DFT results

crystal & space group & system & functional & remark & result \\
\hline
titanium(III) nitride (TiN) & Fm-3m, #225 & pure shear stress on the (001) plane in the [100] direction & r2SCAN & - & strain energy at 1.4% shear strain 1.1 meV per atom; strain energy at 3.5% shear strain 6.6 meV per atom; strain energy at 7% shear strain 26.1 meV per atom; strain energy at 10.5% shear strain 58.1 meV per atom; strain energy at 14% shear strain 102.2 meV per atom; strain energy at 17.5% shear strain 157.9 meV per atom \\
lithium metatantalate (LiTaO3) & R3c, #161 & LiNbO3 prototype, fully relaxed shear in the (11-20)[1-100] slip system & r2SCAN & past the first instability in r2SCAN & strain energy at 17.5% shear strain 82.8 meV per atom; strain energy at 18.4% shear strain 89.4 meV per atom; strain energy at 19.2% shear strain 95.7 meV per atom; strain energy at 21% shear strain 103.9 meV per atom \\
Mo & Im-3m & in uniaxial strain normal to (100), lateral lattice held & r2SCAN & past the first instability in r2SCAN & elastic strain energy per atom under a tensile strain of 30% 1073.5 meV per atom; elastic strain energy per atom under a tensile strain of 33% 1210.7 meV per atom \\
elemental iron (Fe) & Im-3m, #229 & pure shear stress on the (110) plane in the [1-11] direction & PBEsol & - & strain energy at 1.4% shear strain 0.6 meV per atom; strain energy at 3.5% shear strain 3.7 meV per atom; strain energy at 7% shear strain 14.3 meV per atom; strain energy at 10.5% shear strain 30.9 meV per atom; strain energy at 14% shear strain 51.3 meV per atom; strain energy at 17.5% shear strain 73.4 meV per atom \\
tantalum(III) nitride (TaN) & P-6m2, #187 & WC prototype, uniaxial deformation normal to the (0001) plane, zero transverse strain & r2SCAN & past the first instability in r2SCAN & elastic strain energy per atom under a tensile strain of 15% 495.4 meV per atom; elastic strain energy per atom under a tensile strain of 18% 678.5 meV per atom; elastic strain energy per atom under a tensile strain of 21% 878.8 meV per atom; elastic strain energy per atom under a tensile strain of 24% 1092.6 meV per atom; elastic strain energy per atom under a tensile strain of 27% 1316.7 meV per atom; elastic strain energy per atom under a tensile strain of 30% 1547.9 meV per atom \\
boron nitride (BN) & F-43m, #216 & stretched along [110], otherwise unconstrained & r2SCAN & - & elastic strain energy per atom under a tensile strain of 1% 1.6 meV per atom; elastic strain energy per atom under a tensile strain of 2.5% 9.9 meV per atom; elastic strain energy per atom under a tensile strain of 5% 37.6 meV per atom; elastic strain energy per atom under a tensile strain of 7.5% 79.6 meV per atom; elastic strain energy per atom under a tensile strain of 10% 133.1 meV per atom; elastic strain energy per atom under a tensile strain of 12.5% 195.4 meV per atom \\
elemental silicon (Si) & Fd-3m, #227 & periodically ordered alloy containing 1 Se_Si per 16 Si lattice sites, neutral Si15Se supercell, space group F-43m, uniaxial tension along [111], all other stress components relaxed & r2SCAN & the structure may change to another form before the highest stress & elastic strain energy per atom under a tensile strain of 4.4% 9.3 meV per atom; elastic strain energy per atom under a tensile strain of 4.7% 11.3 meV per atom; elastic strain energy per atom under a tensile strain of 5% 13.6 meV per atom; elastic strain energy per atom under a tensile strain of 7.5% 37.0 meV per atom; elastic strain energy per atom under a tensile strain of 10% 69.8 meV per atom; elastic strain energy per atom under a tensile strain of 12.5% 110.3 meV per atom \\
Si3N4 & P63/m & β-Si3N4-type structure, in uniaxial strain normal to (11-20), lateral lattice held & r2SCAN & - & elastic strain energy per atom under a tensile strain of 1.2% 2.0 meV per atom; elastic strain energy per atom under a tensile strain of 3% 12.5 meV per atom; elastic strain energy per atom under a tensile strain of 6% 49.1 meV per atom; elastic strain energy per atom under a tensile strain of 9% 107.5 meV per atom; elastic strain energy per atom under a tensile strain of 12% 185.1 meV per atom; elastic strain energy per atom under a tensile strain of 15% 278.7 meV per atom \\
carborundum (SiC) & P63mc, #186 & 4H, uniaxial compressive stress along [2-1-10] & r2SCAN & - & E_strain at 0.8% compressive strain 1.1 meV per atom; E_strain at 2% compressive strain 6.8 meV per atom; E_strain at 4% compressive strain 28.1 meV per atom; E_strain at 6% compressive strain 65.6 meV per atom; E_strain at 8% compressive strain 121.2 meV per atom; E_strain at 10% compressive strain 196.8 meV per atom \\
germanium (Ge) & Fd-3m, #227 & periodically ordered alloy containing 1 Si_Ge per 2 Ge lattice sites, charge-neutral GeSi cell with F-43m symmetry, sheared on the (111) plane in the [11-2] direction, remaining stresses relaxed to zero & r2SCAN & - & strain energy at 21% shear strain 127.0 meV per atom; strain energy at 24.5% shear strain 163.0 meV per atom; strain energy at 28% shear strain 200.0 meV per atom; strain energy at 31.5% shear strain 238.6 meV per atom; strain energy at 35% shear strain 277.8 meV per atom; strain energy at 38.5% shear strain 314.5 meV per atom \\
aluminium nitride (AlN) & P63mc, #186 & periodically ordered alloy containing 1 B_Al per 6 Al lattice sites, B4 parent lattice, cell formula Al5BN6, cell symmetry P31m, total charge 0, tensile axis [0001], uniaxial stress conditions & r2SCAN & - & elastic strain energy per atom under a tensile strain of 8.8% 81.9 meV per atom \\
elemental tantalum (Ta) & Im-3m, #229 & uniaxial deformation normal to the (111) planes, Poisson effect suppressed & r2SCAN & past the first instability in r2SCAN & elastic strain energy per atom under a tensile strain of 27% 685.2 meV per atom; elastic strain energy per atom under a tensile strain of 30% 800.7 meV per atom; elastic strain energy per atom under a tensile strain of 33% 919.6 meV per atom; elastic strain energy per atom under a tensile strain of 36% 1040.8 meV per atom; elastic strain energy per atom under a tensile strain of 39% 1163.7 meV per atom; elastic strain energy per atom under a tensile strain of 42% 1287.3 meV per atom \\
moly disilicide (MoSi2) & I4/mmm, #139 & C11b structure, equibiaxial tension in the (001) plane, out-of-plane stress relaxed & r2SCAN & - & strain energy at 0.8% biaxial strain 2.6 meV per atom; strain energy at 2% biaxial strain 15.9 meV per atom; strain energy at 4% biaxial strain 60.6 meV per atom; strain energy at 6% biaxial strain 129.6 meV per atom; strain energy at 8% biaxial strain 218.7 meV per atom; strain energy at 10% biaxial strain 323.6 meV per atom \\
magnesium monoxide (MgO) & Fm-3m, #225 & pure shear stress on the (111) plane in the [-1-12] direction & r2SCAN & - & strain energy at 1.4% shear strain 0.7 meV per atom; strain energy at 3.5% shear strain 4.3 meV per atom; strain energy at 7% shear strain 16.5 meV per atom; strain energy at 10.5% shear strain 35.5 meV per atom; strain energy at 14% shear strain 60.1 meV per atom \\
gallium monophosphide (GaP) & F-43m, #216 & stretched along [110], otherwise unconstrained & r2SCAN & - & elastic strain energy per atom under a tensile strain of 1% 0.9 meV per atom; elastic strain energy per atom under a tensile strain of 2.5% 5.6 meV per atom; elastic strain energy per atom under a tensile strain of 5% 21.4 meV per atom; elastic strain energy per atom under a tensile strain of 7.5% 45.7 meV per atom; elastic strain energy per atom under a tensile strain of 10% 77.1 meV per atom; elastic strain energy per atom under a tensile strain of 12.5% 114.2 meV per atom \\
strontium titanium trioxide (SrTiO3) & Pm-3m, #221 & cubic perovskite structure, in tension along [111], other stresses relaxed & r2SCAN & in r2SCAN the structure is unstable, or nearly so, even before it's strained; run without spin, though a magnetic state lies lower at the highest stress & elastic strain energy per atom under a tensile strain of 15% 205.5 meV per atom; elastic strain energy per atom under a tensile strain of 17.5% 270.7 meV per atom; elastic strain energy per atom under a tensile strain of 20% 342.4 meV per atom; elastic strain energy per atom under a tensile strain of 22.5% 419.8 meV per atom; elastic strain energy per atom under a tensile strain of 25% 502.2 meV per atom; elastic strain energy per atom under a tensile strain of 27.5% 589.1 meV per atom \\
aluminum(III) oxide (Al2O3) & R-3c, #167 & corundum-type, [0001] tensile loading, remaining stresses kept at zero & r2SCAN & - & elastic strain energy per atom under a tensile strain of 1% 1.2 meV per atom; elastic strain energy per atom under a tensile strain of 2.5% 7.6 meV per atom; elastic strain energy per atom under a tensile strain of 5% 29.9 meV per atom; elastic strain energy per atom under a tensile strain of 7.5% 66.1 meV per atom; elastic strain energy per atom under a tensile strain of 10% 115.5 meV per atom; elastic strain energy per atom under a tensile strain of 12.5% 176.9 meV per atom \\
cobalt disilicide (CoSi2) & Fm-3m, #225 & fluorite structure, uniaxial compression along [100], other stress components relaxed & r2SCAN & - & E_strain at 0.8% compressive strain 0.4 meV per atom; E_strain at 2% compressive strain 2.4 meV per atom; E_strain at 4% compressive strain 10.5 meV per atom; E_strain at 6% compressive strain 26.0 meV per atom; E_strain at 8% compressive strain 50.5 meV per atom; E_strain at 10% compressive strain 86.3 meV per atom \\
copper (Cu) & Fm-3m, #225 & under [100] uniaxial compressive stress & r2SCAN & - & E_strain at 0.8% compressive strain 0.2 meV per atom; E_strain at 2% compressive strain 1.1 meV per atom; E_strain at 4% compressive strain 4.1 meV per atom; E_strain at 6% compressive strain 8.7 meV per atom; E_strain at 7% compressive strain 11.3 meV per atom; E_strain at 7.5% compressive strain 12.6 meV per atom \\
ZrB2 & P6/mmm & AlB2-type structure, in shear on (11-22) along [11-2-3], other stresses relaxed & r2SCAN & - & strain energy at 1.4% shear strain 1.2 meV per atom; strain energy at 3.5% shear strain 7.4 meV per atom; strain energy at 7% shear strain 29.3 meV per atom; strain energy at 10.5% shear strain 65.0 meV per atom; strain energy at 14% shear strain 113.6 meV per atom; strain energy at 17.5% shear strain 175.1 meV per atom \\
platinum dialuminide (PtAl2) & Fm-3m, #225 & fluorite structure, uniaxial tension along [110], all other stress components relaxed & r2SCAN & past the peak, where the crystal may have given way; past the first instability in r2SCAN & elastic strain energy per atom under a tensile strain of 22.5% 329.4 meV per atom \\
palladium (Pd) & Fm-3m, #225 & stretched along [110], otherwise unconstrained & r2SCAN & a lower, probably false magnetic state was set aside; run without spin, though a magnetic state lies lower at the highest stress & elastic strain energy per atom under a tensile strain of 12.5% 30.7 meV per atom \\
gallium sesquioxide (Ga2O3) & C2/m, #12 & monoclinic β-gallia structure with a > c > b and β = 104°, sheared along [00-1] on (100), all other stresses zero & r2SCAN & - & strain energy at 21% shear strain 118.1 meV per atom; strain energy at 21.9% shear strain 127.4 meV per atom \\
elemental rhodium (Rh) & Fm-3m, #225 & pure shear stress on the (111) plane in the [11-2] direction & r2SCAN & - & strain energy at 1.4% shear strain 1.2 meV per atom; strain energy at 3.5% shear strain 7.3 meV per atom; strain energy at 7% shear strain 27.8 meV per atom; strain energy at 10.5% shear strain 58.4 meV per atom; strain energy at 12.2% shear strain 76.1 meV per atom; strain energy at 14% shear strain 94.5 meV per atom \\
Pt & Fm-3m & in shear on (111) along [1-10], other stresses relaxed & r2SCAN & a lower, probably false magnetic state was set aside & strain energy at 1.4% shear strain 0.4 meV per atom; strain energy at 2.4% shear strain 1.2 meV per atom; strain energy at 3% shear strain 1.7 meV per atom; strain energy at 3.5% shear strain 2.3 meV per atom; strain energy at 4.4% shear strain 3.3 meV per atom; strain energy at 5.2% shear strain 4.4 meV per atom \\
ruthenium monoaluminide (RuAl) & Pm-3m, #221 & uniaxial deformation normal to the (111) planes, Poisson effect suppressed & r2SCAN & run without spin, though a magnetic state lies lower at the highest stress; past the first instability in r2SCAN & elastic strain energy per atom under a tensile strain of 36% 814.4 meV per atom; elastic strain energy per atom under a tensile strain of 39% 896.5 meV per atom; elastic strain energy per atom under a tensile strain of 42% 978.0 meV per atom \\
lanthanum sesquioxide (La2O3) & P-3m1, #164 & A-type structure, in shear on (11-20) along [0001], other stresses relaxed & r2SCAN & the indices depend on the axes' setting, which may be turned 180° about c from the usual one & strain energy at 1.4% shear strain 0.4 meV per atom; strain energy at 3.5% shear strain 2.5 meV per atom; strain energy at 7% shear strain 10.0 meV per atom; strain energy at 10.5% shear strain 21.9 meV per atom; strain energy at 14% shear strain 37.4 meV per atom; strain energy at 17.5% shear strain 55.0 meV per atom \\
nickel monoaluminide (NiAl) & Pm-3m, #221 & (110) biaxial tension, equal in-plane strains, zero out-of-plane normal stress & r2SCAN & - & strain energy at 12% biaxial strain 246.5 meV per atom; strain energy at 13% biaxial strain 277.1 meV per atom; strain energy at 14% biaxial strain 306.9 meV per atom \\
lithium metaniobate (LiNbO3) & R3c, #161 & LiNbO3 structure, under uniaxial tensile stress along [10-11] & r2SCAN & the structure may change to another form before the highest stress; past the first instability in r2SCAN & elastic strain energy per atom under a tensile strain of 10% 43.9 meV per atom; elastic strain energy per atom under a tensile strain of 11.2% 52.4 meV per atom; elastic strain energy per atom under a tensile strain of 12.5% 60.9 meV per atom; elastic strain energy per atom under a tensile strain of 15% 78.4 meV per atom; elastic strain energy per atom under a tensile strain of 17.5% 96.7 meV per atom; elastic strain energy per atom under a tensile strain of 20% 115.4 meV per atom \\
carbon (C) & P63/mmc, #194 & graphite-type structure, uniaxial tension along [2-1-10], all other stress components relaxed & r2SCAN+rVV10 & - & elastic strain energy per atom under a tensile strain of 15% 492.8 meV per atom; elastic strain energy per atom under a tensile strain of 17.5% 635.8 meV per atom; elastic strain energy per atom under a tensile strain of 18.8% 710.3 meV per atom; elastic strain energy per atom under a tensile strain of 19.4% 748.4 meV per atom; elastic strain energy per atom under a tensile strain of 20% 786.0 meV per atom; elastic strain energy per atom under a tensile strain of 22.5% 941.0 meV per atom \\
aluminium (Al) & Fm-3m, #225 & stretched along [210], otherwise unconstrained & r2SCAN & - & elastic strain energy per atom under a tensile strain of 15% 71.4 meV per atom; elastic strain energy per atom under a tensile strain of 17.5% 86.6 meV per atom \\
metallic silver (Ag) & Fm-3m, #225 & pure shear stress on the (001) plane in the [100] direction & r2SCAN & - & strain energy at 1.4% shear strain 0.4 meV per atom; strain energy at 3.5% shear strain 2.7 meV per atom; strain energy at 7% shear strain 10.5 meV per atom; strain energy at 8.8% shear strain 15.6 meV per atom; strain energy at 10.5% shear strain 21.0 meV per atom; strain energy at 11.4% shear strain 23.6 meV per atom \\